Calculated properties

r²SCAN + T-matrix and Boltzmann transport run on B1 MgO, O-site As (As_O), q = +1, S = 2/2, without phonon–carrier scattering, n_def = 1×10²⁰ cm⁻³ (remark: this method missed its lab check on dopants that give free carriers; the defect's scattering is probably a little low; leaves out scattering by the defect's spin or reorientation) finished: mean defect-induced phonon scattering rate at 2 THz = 2.0 ns⁻¹, mean defect-induced phonon scattering rate at 3 THz = 14 ns⁻¹, mean defect-induced phonon scattering rate at 4 THz = 220 ns⁻¹, mean defect-induced phonon scattering rate at 6 THz = 210 ns⁻¹, mean defect-induced phonon scattering rate at 8 THz = 210 ns⁻¹, mean defect-induced phonon scattering rate at 12 THz = 270 ns⁻¹
RPBE on rescaled r²SCAN geometries run on Mo in Im-3m, free-standing 1.1 nm thick (100) film, 7 atomic layers, with 10.1 H atoms/nm² adsorbed in an ordered layer on the top face, 300 K, current along [011] (remark: not checked against measurements) finished: width-normalized ballistic conductance = 12.5 G₀/nm, ballistic conductance per unit cross-sectional area = 0.870 ×10¹⁵ S/m², ballistic conductance per area normalized to the bulk value = 0.745, conductivity relative to bulk at the same constant relaxation time = 0.365
PBE0-D3(BJ)/SMD//B3LYP-D4 run on reaction Si(NH2)(NHSiH3)3 + H2O → SiH3(NH2) + Si(OH)(NH2)(NHSiH3)2 in aqueous solution, undissociated solutes at 1 mol L⁻¹ in pure water, no explicit solvent molecules (remark: checked against only a few measurements) finished: free-energy change ΔG from reactants to products at 25 °C = -34.1 kJ mol⁻¹
LDA run on monoclinic (P21/c) Hf0.5Zr0.5O2 with Sr on 9.38% of the cation sites and compensating vacancies on 4.69% of the O sites, stress-free, one quasi-random Zr15Hf14Sr3O61 cell (remark: not checked against measurements) finished: pseudocubic lattice parameter, shortest axis = 5.113 Å, median of the three pseudocubic lattice parameters = 5.166 Å, max(apc, bpc, cpc) = 5.253 Å
r2SCAN run on beta-Si3N4, Mg–vacancy complex (Mg_Si–V_N), charge +1, on the N site with 3 Si at 1.73 Å, atom: N with 2 Si at 1.65 to 1.66 Å and 1 Mg at 1.90 Å, 1.9 Å from the defect finished: net Bader charge on N in the ground state = -2.29 e, shift in the QTAIM atomic charge of N from its value in the defect-free crystal = 0.02 e
r2SCAN run on an extra Cu atom in amorphous ZrSiO4, mean over cells' lowest sites (remark: not checked against measurements; a learned potential made the glass) finished: (+/2+) level relative to the valence band maximum = 1.50 eV
r²SCAN+rVV10 run on Ta_4 on clean GaN(10-10), lowest-energy 3D or upright configuration finished: closest Ta···Ta contact within the cluster = 2.42 Å, d_min to surface N = 2.05 Å, sum of the Bader charges of the cluster atoms = 1.40 e, net spin magnetisation of the cluster by Hirshfeld partitioning = 1.8 μ_B, adhesion energy of the cluster to the support, without cluster relaxation energy (positive = attractive) = 8.47 eV
ωB97X-D3(BJ) run on gaseous OsMe4⁻, doublet, anion of: tetramethylosmium finished: shortest distance from the central osmium atom to a ligand carbon atom = 2.020 Å, longest centre–ligand distance r_max(Os–C) = 2.150 Å, smallest C–Os–C valence angle = 95 degrees, widest angle at osmium between two Os–C bonds = 157 degrees